Simulation summary

C4F6 (space group R-3m), at 3 GPa | HSE06+D3 (remark: doubtful) | orientationally averaged effective hole mass (harmonic average) 5.487 m0
AgZn2ScSe4 (silver zinc scandium selenide) (space group Pm) | vdW-DF-C09 (remark: doubtful) | orientationally averaged effective hole mass (harmonic average) 0.596 m0
alpha-tungsten(VI) chloride, pressurized to 1.5 GPa | vdW-DF-C09 | orientationally averaged effective hole mass (harmonic average) 0.718 m0
aluminium niobate (AlNbO4) (space group P2/c) | PBEsol (remark: doubtful) | orientationally averaged effective hole mass (harmonic average) 2.080 m0
Mg2GaAl3O8 (magnesium gallium aluminum oxide) (space group R3m), -1.2% isotropic strain within the (10-10) plane | PBEsol (remark: doubtful) | orientationally averaged effective hole mass (harmonic average) 2.158 m0
Sr2Sc2O5 (space group P4/mmm), -3% uniaxial strain along [100], other dimensions held | HSE06 (remark: doubtful) | orientationally averaged effective hole mass (harmonic average) 1.103 m0
Cs3Rb2AuBiSb (space group R3m) | PBEsol | orientationally averaged effective hole mass (harmonic average) 0.859 m0
BaSbAsO6 (space group P-31m) | AM05 (remark: doubtful) | orientationally averaged effective hole mass (harmonic average) 4.200 m0